Simulation summary

Within BEEF-vdW on rev-vdW-DF2 geometries, an ordered monolayer of the phosphonic acid C6H2F5O3P (R-PO(OH)2 → RPO3H* + H*, R = pentafluorophenyl, H* on a surface anion) on HfO2(001) (monoclinic, clean surface) (Γ = 3.79 molecules nm⁻², 2/cell) (remark: this kind of calculation missed its lab check; such changes were mostly too negative; the surface may rebuild to a lower form; protons moved, so the layer isn't quite the equation's product; includes a rearrangement of the surface) is found to have a change in work function on coating (the step in the vacuum level, with no band bending) of -0.39 eV.